DFT results

According to r²SCAN, Ga3ZnAg4Sr2 (P-4m2) has a bulk modulus of 61 GPa.
According to r2SCAN+rVV10, C15H8ClFO2 (P-1) has a bulk modulus of 13 GPa.
At the r²SCAN level, ZrTi3C2 (P-3m1) shows a bulk modulus of 133 GPa.
According to r²SCAN, RbS2IO8 (C2/m) has a bulk modulus of 15 GPa.
According to r²SCAN, Ga6Ca5 (Cmmm) has a bulk modulus of 35 GPa.
According to r2SCAN+rVV10, Nb2TiS6 (C2/m) has a bulk modulus of 47 GPa.
According to r²SCAN, Zn8NiSc3 (R3m) has a bulk modulus of 94 GPa.
At the r2SCAN+U level, MnKCs2F6 (I4/mmm) shows a bulk modulus of 39 GPa.
At the r²SCAN level, CoYGe2 (Cmcm) shows a bulk modulus of 115 GPa.
According to r²SCAN, cesium superoxide (C2/m) has a bulk modulus of 20 GPa.
At the r²SCAN level, Zn2O10Se2 (P21/c) shows a bulk modulus of 22 GPa.
According to r2SCAN+U, MoBaO3 (C2221) has a bulk modulus of 99 GPa.
According to r²SCAN, In2Au6Ag (P42/mnm) has a bulk modulus of 126 GPa.
At the r²SCAN level, RuCo2Nb (P4/mmm) shows a bulk modulus of 210 GPa.
According to r²SCAN, Ni5Si (P-62m) has a bulk modulus of 233 GPa.
According to r2SCAN+rVV10, C10H12Br10S8 (P-1) has a bulk modulus of 12 GPa.